Formula & Space group & Case & Method & Theoretical band gap [eV] \\
\hline
YIn2AlO6 & R3 & on the lattice of ScIn2AlO6 & B3LYP & 4.90 \\
Pb$_2$HfZrO$_6$ & R3m & - & PBE & 3.05 \\
Hg6Si2O7 & C2/m & -0.8% uniaxial strain along [100] & HSE06@PBE & 2.13 \\
SnHg$_4$SeTe$_4$ & R3m & - & rev-vdW-DF2 & 0.00 \\